crystal; symmetry; functional; result
Cs4CuGe2O7; P-1; r2SCAN; "electron density of states mass 15 m_e; effective density of conduction states at 300 K 1.4e+21 per cm³; distance to the next conduction band of its spin 0.97 eV; hole density of states mass 15 m_e; effective density of valence states at 300 K 1.5e+21 per cm³; distance to the next valence band of its spin 0.79 eV"
Mg₃Mn₄O₇; No. 71; r2SCAN+U; "electron density of states mass 0.34 m_e; effective density of conduction states at 300 K 4.9e+18 per cm³; distance to the next conduction band of its spin 1.50 eV; hole mass 4.6 m_e; hole density of states mass 8.5 m_e; effective density of valence states at 300 K 6.2e+20 per cm³"
Rb2TcBr5Cl; I4mm; r2SCAN+rVV10; "electron density of states mass 2.9 m_e; effective density of conduction states at 300 K 1.2e+20 per cm³; distance to the next conduction band of its spin 0.09 eV; hole mass 1.9 m_e; hole density of states mass 4.6 m_e; effective density of valence states at 300 K 2.4e+20 per cm³"
FrSrSb; P4/nmm; r2SCAN+rVV10; "electron density of states mass 0.20 m_e; effective density of conduction states at 300 K 2.3e+18 per cm³; distance to the next conduction band 0.38 eV; hole mass 1.2 m_e; hole density of states mass 3.0 m_e; effective density of valence states at 300 K 1.3e+20 per cm³"
Ac(OH)S; P3m1; r2SCAN; "electron density of states mass 0.43 m_e; effective density of conduction states at 300 K 7e+18 per cm³; distance to the next conduction band 2.19 eV; hole mass 1.1 m_e; hole density of states mass 1.9 m_e; effective density of valence states at 300 K 6.7e+19 per cm³"
K2CaSi2O5(CO3); P6322; r2SCAN; "electron density of states mass 0.57 m_e; effective density of conduction states at 300 K 1.1e+19 per cm³; distance to the next conduction band 0.17 eV; hole mass 1.5 m_e; hole density of states mass 2.8 m_e; effective density of valence states at 300 K 1.2e+20 per cm³"
Ca₂RuIrO₆; No. 12; r2SCAN; "electron density of states mass 3.1 m_e; effective density of conduction states at 300 K 1.4e+20 per cm³; distance to the next conduction band of its spin 0.39 eV; hole mass 4.4 m_e; hole density of states mass 9.4 m_e; effective density of valence states at 300 K 7.2e+20 per cm³"
Sr₃Ge₂As₄; No. 14; r2SCAN+rVV10; "electron density of states mass 1.9 m_e; effective density of conduction states at 300 K 6.4e+19 per cm³; distance to the next conduction band 0.00 eV; hole mass 0.73 m_e; hole density of states mass 0.89 m_e; effective density of valence states at 300 K 2.1e+19 per cm³"
CuAlGeSe₄; No. 82; r2SCAN; "electron density of states mass 0.72 m_e; effective density of conduction states at 300 K 1.5e+19 per cm³; distance to the next conduction band 1.07 eV; hole mass 0.93 m_e; hole density of states mass 2.8 m_e; effective density of valence states at 300 K 1.2e+20 per cm³"
RaLa₂MnS₅; No. 140; r2SCAN+rVV10; "electron density of states mass 0.61 m_e; effective density of conduction states at 300 K 1.2e+19 per cm³; distance to the next conduction band of its spin 0.35 eV; hole mass 2.4 m_e; hole density of states mass 5.9 m_e; effective density of valence states at 300 K 3.6e+20 per cm³"
Rb₂AsO₃F; No. 62; r2SCAN; "electron density of states mass 0.51 m_e; effective density of conduction states at 300 K 9.2e+18 per cm³; distance to the next conduction band 1.02 eV; hole mass 5.6 m_e; hole density of states mass 7.4 m_e; effective density of valence states at 300 K 5e+20 per cm³"
Mn3OF5; C2/m; r2SCAN+U; "electron density of states mass 2.3 m_e; effective density of conduction states at 300 K 9e+19 per cm³; distance to the next conduction band of its spin 0.79 eV; distance to the conduction bottom of the other spin 2.58 eV; hole mass 3.6 m_e; hole density of states mass 5.0 m_e"
C10H14Cl4CoN4; C2/c; r2SCAN+rVV10; "electron density of states mass 10 m_e; effective density of conduction states at 300 K 8.2e+20 per cm³; distance to the next conduction band of its spin 0.00 eV; distance to the conduction bottom of the other spin 0.30 eV; hole density of states mass 18 m_e; effective density of valence states at 300 K 1.9e+21 per cm³"
TlSnVI₆; No. 149; r2SCAN+U+rVV10; "electron density of states mass 4.3 m_e; effective density of conduction states at 300 K 2.3e+20 per cm³; distance to the next conduction band of its spin 2.02 eV; hole mass 5.1 m_e; hole density of states mass 7.1 m_e; effective density of valence states at 300 K 4.7e+20 per cm³"
Ca₅MnN₅; No. 57; r2SCAN; "electron density of states mass 2.2 m_e; effective density of conduction states at 300 K 8e+19 per cm³; distance to the next conduction band of its spin 0.18 eV; hole mass 8.9 m_e; hole density of states mass 8.2 m_e; effective density of valence states at 300 K 5.8e+20 per cm³"
Rb₂(O₂)F₂; No. 14; r2SCAN; "electron density of states mass 12 m_e; effective density of conduction states at 300 K 1.1e+21 per cm³; distance to the next conduction band of its spin 0.00 eV; distance to the conduction bottom of the other spin 4.29 eV; hole mass 3.5 m_e; hole density of states mass 18 m_e"
Na₇BiO₆; No. 12; r2SCAN; "electron density of states mass 0.41 m_e; effective density of conduction states at 300 K 6.6e+18 per cm³; distance to the next conduction band 3.09 eV; hole mass 6.1 m_e; hole density of states mass 6.8 m_e; effective density of valence states at 300 K 4.4e+20 per cm³"
C18H12O4S4; P-1; r2SCAN+rVV10; "electron density of states mass 4.3 m_e; effective density of conduction states at 300 K 2.2e+20 per cm³; distance to the next conduction band 0.33 eV; hole mass 2.5 m_e; hole density of states mass 4.4 m_e; effective density of valence states at 300 K 2.3e+20 per cm³"
NaTl₃Ce₂S₆; No. 12; r2SCAN+rVV10; "electron density of states mass 27 m_e; effective density of conduction states at 300 K 3.5e+21 per cm³; distance to the next conduction band 0.00 eV; hole mass 0.88 m_e; hole density of states mass 0.99 m_e; effective density of valence states at 300 K 2.5e+19 per cm³"
beta-SrNH; -; r2SCAN; "electron density of states mass 1.1 m_e; effective density of conduction states at 300 K 2.9e+19 per cm³; distance to the next conduction band 0.00 eV; hole mass 1.0 m_e; hole density of states mass 1.3 m_e; effective density of valence states at 300 K 3.6e+19 per cm³"
Sr₂NiPaO₆; No. 12; r2SCAN+U; "electron density of states mass 1.4 m_e; effective density of conduction states at 300 K 4.3e+19 per cm³; distance to the next conduction band of its spin 2.63 eV; distance to the conduction bottom of the other spin 1.93 eV; hole mass 1.1 m_e; hole density of states mass 1.0 m_e"
K₃AmSi₂O₇; No. 63; r2SCAN; "electron density of states mass 13 m_e; effective density of conduction states at 300 K 1.2e+21 per cm³; distance to the next conduction band of its spin 0.00 eV; distance to the conduction bottom of the other spin 1.39 eV; hole mass 21 m_e; hole density of states mass 11 m_e"
C₁₁H₈ClN₅O₇; No. 2; r2SCAN+rVV10; "electron density of states mass 5.8 m_e; effective density of conduction states at 300 K 3.5e+20 per cm³; distance to the next conduction band 0.08 eV; hole mass 4.3 m_e; hole density of states mass 4.9 m_e; effective density of valence states at 300 K 2.7e+20 per cm³"
C12H8B2Br2O2; P21/c; r2SCAN+rVV10; "electron density of states mass 5.4 m_e; effective density of conduction states at 300 K 3.2e+20 per cm³; distance to the next conduction band 0.00 eV; hole mass 4.5 m_e; hole density of states mass 5.9 m_e; effective density of valence states at 300 K 3.6e+20 per cm³"